Calculated properties

With r²SCAN+rVV10, we obtain for trigonal BrClCs₆Te₂ (P3̄m1) a net magnetic moment μ of 0.00 μ_B/atom.

With r²SCAN, we obtain for orthorhombic AsNaRh (Cmcm) a net magnetic moment μ of 0.00 μ_B/atom.

Calculations on CsAuAs2 (R-3) with r²SCAN yield a net magnetic moment μ of 0.00 μ_B/atom.

With r²SCAN+rVV10, we obtain for orthorhombic AcClPo (Pnma) a net magnetic moment μ of 0.00 μ_B/atom.

With PBE, we obtain for LaPtSi3 (I4mm) a net magnetic moment μ of 0.00 μ_B/atom.

With rev-vdW-DF2, we obtain for monoclinic AsGaTe (P2₁) a net magnetic moment μ of 0.00 μ_B/atom.

With HSEsol, we obtain for orthorhombic Br₃Cl₃Ra₂Sn (P2₁2₁2₁) a net magnetic moment μ of 0.00 μ_B/atom.

Calculations on orthorhombic Cl₅Co₂HK₂ (Pmm2) with r²SCAN+U+rVV10 yield a net magnetic moment μ of 0.00 μ_B/atom.

Calculations on rhombohedral Ba₂CdO₆W (R3̄) with PBE0 yield a net magnetic moment μ of 0.00 μ_B/atom.

Calculations on tetragonal Ni₃Zn (I4/mmm) with r²SCAN yield a net magnetic moment μ of 0.32 μ_B/atom.

Calculations on orthorhombic CuLi₅O₃ (Imm2) with r²SCANh yield a net magnetic moment μ of 0.00 μ_B/atom.

Calculations on alpha-lithium aluminate (R3̄m) with PBE yield a net magnetic moment μ of 0.00 μ_B/atom.